IGZO (P2/m), substitutional Al on the Ga site next to an O interstitial, Ga and Zn ordered in rows, charge -2, C1 symmetry, local vibrational mode: the 2nd highest of 3 found about its light atoms; HSE06 at r2SCAN's lattice (remark: its lab check passed, but had no case like this; the structure may be metastable in r2SCAN; may lie within the host's longitudinal optical band); harmonic frequency: 716 1/cm
alpha-cristobalite SiO₂ (101) surface carrying 4.9 × 10¹⁴ single silanols/cm², band of the antisymmetric deformation of CH3 bonded to Al (8 modes per cell) at the reacting site after the step O-SiMe3* + Al2Me6 → O-Al2Me5* + SiMe4 (earlier: SiMe3(NMe2) binds at O-H and loses NMe2 as HNMe2), cell area 1.6 nm²; rev-vdW-DF2 (remark: such values missed their lab check in r2SCAN+rVV10; the product may have lower forms); intensity-weighted centroid of the harmonic frequencies: 1416 1/cm
GaN(10-10) with NH₂ and H coadsorbed one per site on all first-layer Ga and N atoms respectively, band of the antisymmetric N-H stretch of weakly hydrogen-bonded NH2 bonded to Ga (4 modes per cell) at the reacting site before the step N-H* + HfCl4 → N-HfCl3* + HCl, cell area 1.0 nm²; r2SCAN+rVV10; intensity-weighted centroid of the harmonic frequencies: 3512 1/cm; vibrational wavenumber in the harmonic approximation with hydrogen exchanged for deuterium: 2581 1/cm
α-Al₂O₃(0001) (hydroxylated, bridging OH: 15.3 nm⁻²), loss peak (mostly the O-H stretch of OH bonded to two Al; the lower in wavenumber of 2 such) in the infrared difference spectrum (after less before, reacting groups only, field normal to the surface, 20 cm-1 line width) of the step O-H* + Ru(EtCp)2 → O-Ru(EtCp)* + EtCpH, cell area 1.4 nm²; r2SCAN+rVV10 (remark: such values missed their lab check in r2SCAN+rVV10; the product may have lower forms); harmonic vibrational frequency: 3802 1/cm
bare Ru(0001) surface, band of the Ru-C stretch of C bonded to Ni, O and Ru (mixed with the motion of the slab's own bonds; skeletal bend at Ni bonded to three C and three Ru; 2 modes per cell) at the reacting site after the step Ni(CO)4 → Ni(CO)3* + CO*, cell area 1.0 nm²; rev-vdW-DF2 (remark: such values missed their lab check in r2SCAN+rVV10; the product may have lower forms); intensity-weighted centroid of the harmonic frequencies: 430 1/cm
hydroxylated m-HfO₂(-111) (2.3 terminal OH and 2.3 μ-OH per nm²), band of the Hf-O stretch of OH bonded to two Hf (mixed with the bend of OH bonded to two Hf; the higher in wavenumber of 2 such; one mode per cell) at the reacting site before the step O-H* + O-Hf(OH)3* → (O)2Hf(OH)2* + H2O (earlier: HfCl4 binds at O-H and loses Cl as HCl, then H2O replaces the grafted group's Cl with OH, releasing HCl (three times)), cell area 1.3 nm²; PBEsol (remark: such values missed their lab check in r2SCAN+rVV10; less sure, as it couples to atoms that were held); harmonic vibrational frequency: 500 1/cm
bare (110) surface of InAs, band of the In-Cl stretch of Cl bonded to In (one mode per cell) at the reacting site after the step MoO2Cl2 → MoO2Cl* + Cl*, cell area 1.6 nm²; rev-vdW-DF2 (remark: the product may have lower forms); harmonic vibrational frequency: 301 1/cm
β-Si₃N₄(0001) with surface densities of 6.0 nm⁻² for NH₂ and 6.0 nm⁻² for NH, band of the rock of CH3 bonded to N (the 2nd highest in wavenumber of 3 such; one mode per cell) at the reacting site after the step N-Hf(NH2)(NMe2)2* + NH3 → N-Hf(NH2)2(NMe2)* + HNMe2 (earlier: Hf(NMe2)4 binds at N-H and loses NMe2 as HNMe2, then NH3 replaces the grafted group's NMe2 with NH2, releasing HNMe2), cell area 1.5 nm²; rev-vdW-DF2 (remark: such values missed their lab check in r2SCAN+rVV10; the product may have lower forms); harmonic vibrational frequency: 1113 1/cm
bare Ir(111) surface, band of the Ir-H stretch of IrH bonded to 9 Ir (one mode per cell) at the reacting site after the step Pt(MeCp)Me3 → C9H15Pt* + H* (Pt(MeCp)Me3 dissociates at a C-H bond of the ring's methyl), cell area 1.0 nm²; PBEsol (remark: such values missed their lab check in r2SCAN+rVV10; the product may have lower forms); harmonic vibrational frequency: 2162 1/cm
alpha-beryllium oxide, vacant O site next to the H interstitial, charge +1, C3v symmetry, local vibrational mode: the 2nd highest of 2; PBEsol at r2SCAN's lattice (remark: the H fills the vacancy; may lie within the host's longitudinal optical band); harmonic frequency: 1083 1/cm
bare Mo(110) surface, band of the antisymmetric Ru-C stretch of CH2 bonded to C and Ru (2 modes per cell) at the reacting site after the step Ru(dmbd)(CO)3 → Ru(dmbd)(CO)2* + CO* (dmbd = 2,3-dimethylbutadiene), cell area 1.1 nm²; PBEsol (remark: such values missed their lab check in r2SCAN+rVV10; the product may have lower forms); intensity-weighted centroid of the harmonic frequencies: 350 1/cm
mixed adlayer of H₂S, SH and H on sphalerite-structure ZnS(110), formed by adsorbing one molecule per top-layer Zn and dissociating a third of the molecules, band of the Zn-S stretch of SH bonded to Hf and Zn (mixed with the antisymmetric Hf-Cl stretch of Cl bonded to Hf; 2 modes per cell) at the reacting site after the step S-H* + HfCl4 → S-HfCl3* + HCl, cell area 1.2 nm²; r2SCAN+rVV10 (remark: the product may have lower forms); intensity-weighted centroid of the harmonic frequencies: 315 1/cm; vibrational wavenumber in the harmonic approximation with hydrogen exchanged for deuterium: 310 1/cm
4H-SiC(0001) with 1 ML of H atop the surface Si atoms, gain peak (mostly the antisymmetric C-H stretch of CH3 bonded to N; the higher in wavenumber of 2 such) in the infrared difference spectrum (after less before, reacting groups only, field normal to the surface, 20 cm-1 line width) of the step Si-H* + Hf(NMe2)4 → Si-Hf(NMe2)3* + HNMe2, cell area 1.0 nm²; r2SCAN+rVV10 (remark: the product may have lower forms); harmonic vibrational frequency: 3070 1/cm
bare Al(111) surface, band of the Al-Cl stretch of Cl bonded to Al (one mode per cell) at the reacting site after the step MoCl4* → MoCl3* + Cl* (earlier: MoCl5 dissociates at its bond to Cl), cell area 1.1 nm²; PBEsol (remark: such values missed their lab check in r2SCAN+rVV10; the product may have lower forms); harmonic vibrational frequency: 507 1/cm